Simulation summary

Formula  Symmetry  Method  Spectral width of the hyperbolic regime [eV]  Mean imaginary part of the interband dielectric function from 800 to 2500 nm
Y₈Ge₃Te₄Se  R3̄m, no. 166  r²SCAN+rVV10  0.00  3.5